First-principles data

Crystal, Case, Functional, Remark, Shortest bond length Al-F [Å], Longest bond length Al-F [Å], Shortest bond length Al-O [Å], Longest bond length Al-O [Å], Bond length Al-N (to the adsorbate) [Å]
"fluorinated α-Al2O3(0001), with 15.3 bridging F per nm²", "surface Al atom (bonded to 2 F and 3 O, and to N of the adsorbate; 0.8 Å below the adsorbate-free surface's top heavy atom; one of 2 alike) beside reacted NH (turned into FHN (with F from the slab, on Al)), coverage 0.73 per nm²", r2SCAN+rVV10, other products may be lower, 1.76, 1.77, 1.91, 1.95, 1.89